Computed values

With BLYP, we obtain for a Ga atom occupying a Zn lattice site (Ga_Zn) (8-fold site) in rhombohedral Ca4Zn3Sn intermetallic in R-3m, rhombohedral (on 1 of 12 sublattice sites) a N(E) within ~0.4 eV of E_F of 0.570 states/eV per atom. With HISS, we obtain for Cu substituting for Ir (next to 4 Ir and 8 Ta) in Ta3WIr4 in Pmmm (1 in 16) a N(E) within ~0.4 eV of E_F of 0.421 states/eV per atom. Calculations on a neutral Mg monovacancy (V_Mg) in tetragonal magnesium platinum antimonide (Mg2Pt9Sb) in P4/mmm, tetragonal (supercell of 24 atoms) with SOGGA yield a N(E) within ~0.4 eV of E_F of 0.673 states/eV per atom. Calculations on Ni substituting for Al in θ-Al2Cu in I4/mcm (6.25% Ni) with HISS yield a N(E) within ~0.4 eV of E_F of 0.258 states/eV per atom. With r2SCAN meta-GGA, we obtain for neutral Co on the Pd site (Co_Pd) in tetragonal Co3Pd intermetallic in P4/mmm, tetragonal (supercell of 32 atoms) a N(E) within ~0.4 eV of E_F of 0.802 states/eV per atom, a spin polarization near the Fermi level of -66.35 %, a net spin magnetic moment per cell of 50.04 μ_B and a largest local magnetic moment (spin contribution) of 2.083 μ_B. Calculations on a Ni atom occupying a Cu lattice site (Ni_Cu) in hexagonal copper germanide (Cu3Ge) in P63/mmc, hexagonal (on 1 of 18 sublattice sites) with DFT-LDA yield a N(E) within ~0.4 eV of E_F of 0.313 states/eV per atom. With TM, we obtain for Re substituting for Pt in PtTe in R-3m (1 in 14) a N(E) within ~0.4 eV of E_F of 0.476 states/eV per atom. Calculations on a neutral Sn-on-Ga antisite (4-fold site) in Ca2Au4Ga3Sn in P-4m2 (30-atom cell) with DFT (PBEsol) (remark: doubtful: it relaxed to a cell whose proportions differ from the given one's by over 8%) yield a N(E) within ~0.4 eV of E_F of 0.405 states/eV per atom. Calculations on Li substituting for Ga in TiMo2GaC2 in P63/mmc (1 in 8) with HISS yield a N(E) within ~0.4 eV of E_F of 0.311 states/eV per atom. Calculations on a neutral native Zr interstitial (Zr_i) in orthorhombic zirconium titanium arsenide (Zr3Ti4As4) in Immm, orthorhombic (supercell of 33 atoms) with r2SCAN meta-GGA yield a N(E) within ~0.4 eV of E_F of 0.561 states/eV per atom. With r2SCAN meta-GGA, we obtain for rhombohedral Ti4CrC2N3 in R3m, rhombohedral a N(E) within ~0.4 eV of E_F of 0.269 states/eV per atom, a spin polarization near the Fermi level of -16.94 % and a largest local magnetic moment (spin contribution) of 2.415 μ_B. Calculations on a neutral Ca monovacancy (V_Ca) (13-fold site) in tetragonal Ca3Pd2Ag intermetallic in P4/mmm, tetragonal (supercell of 24 atoms) with r2SCAN meta-GGA yield a N(E) within ~0.4 eV of E_F of 0.358 states/eV per atom. Calculations on a Cd atom occupying a Sc lattice site (Cd_Sc) in tetragonal magnesium yttrium scandium carbide (MgY2ScC) in P4/mmm, tetragonal (on 1 of 6 sublattice sites) with r²SCAN+rVV10 yield a N(E) within ~0.4 eV of E_F of 0.772 states/eV per atom. With r²SCAN+SOC, we obtain for CeMnSi in P4/nmm a N(E) within ~0.4 eV of E_F of 1.740 states/eV per atom. Calculations on a neutral interstitial C atom (C_i) in trigonal RhZn15 intermetallic in P312, trigonal (supercell of 48 atoms) with r2SCAN meta-GGA yield a N(E) within ~0.4 eV of E_F of 0.233 states/eV per atom. Calculations on Zr2Ru3NiSi2Ge in Amm2 with HSE06 hybrid DFT yield a N(E) within ~0.4 eV of E_F of 0.420 states/eV per atom. With MS1, we obtain for tetragonal PdIn2 intermetallic in I4/mcm, tetragonal a N(E) within ~0.4 eV of E_F of 0.404 states/eV per atom. Calculations on orthorhombic TiTaCo5Pt intermetallic in Pmm2, orthorhombic with r2SCAN meta-GGA yield a N(E) within ~0.4 eV of E_F of 0.810 states/eV per atom. With DFT (PBEsol), we obtain for a neutral Mg monovacancy (V_Mg) in tetragonal magnesium lanthanum silicide (Mg2LaSi2) in I4/mmm, tetragonal (supercell of 25 atoms) a N(E) within ~0.4 eV of E_F of 0.498 states/eV per atom. With r²SCAN+SOC, we obtain for rhombohedral calcium hafnium niobium nitride (Ca4HfNb3N8) in R-3m, rhombohedral a N(E) within ~0.4 eV of E_F of 0.295 states/eV per atom. With GAM, we obtain for neutral Mn on the Zr site (Mn_Zr) in orthorhombic copper manganese zirconium sulfide (CuMnZrS4) in Imma, orthorhombic (supercell of 28 atoms) a N(E) within ~0.4 eV of E_F of 0.362 states/eV per atom, a spin polarization near the Fermi level of 89.96 %, a net spin magnetic moment per cell of 19 μ_B and a largest local magnetic moment (spin contribution) of 4.028 μ_B. Calculations on a S atom occupying a N lattice site (S_N) (next to 3 Mo and 3 V) in trigonal vanadium molybdenum nitride (V3Mo5N8) in P-3m1, trigonal (on 1 of 16 sublattice sites) with r2SCAN meta-GGA yield a N(E) within ~0.4 eV of E_F of 0.445 states/eV per atom. Calculations on monoclinic Li2AlPt3Pd6 intermetallic in C2/m, monoclinic with DFT (PBEsol) yield a N(E) within ~0.4 eV of E_F of 0.761 states/eV per atom, an isotropic shear modulus μ (Hill approximation) of 60.77 GPa, a polycrystalline Young's modulus (Hill) of 163.7 GPa, a highest zone-center phonon frequency of the computed cell of 369.2 cm-1, an E_mix (ref. LiPtPd2 and AlPtPd2, both P4/mmm) of 4.172 meV per atom and a ν (Hill average) of 0.347. With HSE06 hybrid DFT, we obtain for Mg2Cu5Ga4 in Fmmm a N(E) within ~0.4 eV of E_F of 0.218 states/eV per atom. With HSEsol, we obtain for a Ni atom occupying an Al lattice site (Ni_Al) (site 1 of 6) in monoclinic TaNb3Al12 intermetallic in P2/m, monoclinic (on 1 of 24 sublattice sites) a N(E) within ~0.4 eV of E_F of 0.218 states/eV per atom, a spin polarization near the Fermi level of -2.95 %, a net spin magnetic moment per cell of 1.133 μ_B and a largest local magnetic moment (spin contribution) of 0.922 μ_B. With r²SCAN+rVV10, we obtain for tetragonal Ti3WZn2 intermetallic in P4/mmm, tetragonal a N(E) within ~0.4 eV of E_F of 0.820 states/eV per atom. With mBEEF, we obtain for a neutral C interstitial in WPtAl in I-4m2 (24-atom cell) a N(E) within ~0.4 eV of E_F of 0.497 states/eV per atom. Calculations on a neutral vanadium monovacancy (v_V) (next to 6 S) in trigonal W2V2S5Se3 in P3m1, trigonal (supercell of 36 atoms) with r2SCAN meta-GGA yield a N(E) within ~0.4 eV of E_F of 0.169 states/eV per atom and a largest local magnetic moment (spin contribution) of 0.978 μ_B. With HSE06 hybrid DFT, we obtain for a Ni atom occupying an Ir lattice site (Ni_Ir) (next to 10 Ir and 2 Ti) in cubic TiIr7 intermetallic in Fm-3m, cubic (on 1 of 28 sublattice sites) a N(E) within ~0.4 eV of E_F of 0.509 states/eV per atom. Calculations on a neutral C monovacancy (V_C) in hexagonal Ti4AuC2As in P-6m2, hexagonal (supercell of 32 atoms) with r²SCAN+SOC yield a N(E) within ~0.4 eV of E_F of 0.630 states/eV per atom. With DFT (PBEsol), we obtain for an As atom occupying a Si lattice site (As_Si) in tetragonal lanthanum silver silicide (LaAg2Si2) in I4/mmm, tetragonal (on 1 of 10 sublattice sites) a N(E) within ~0.4 eV of E_F of 0.254 states/eV per atom. Calculations on a Ni atom occupying an Au lattice site (Ni_Au) in tetragonal LaAuBi2 intermetallic in P4/nmm, tetragonal (on 1 of 8 sublattice sites) with DFT (PBEsol) yield a N(E) within ~0.4 eV of E_F of 0.490 states/eV per atom.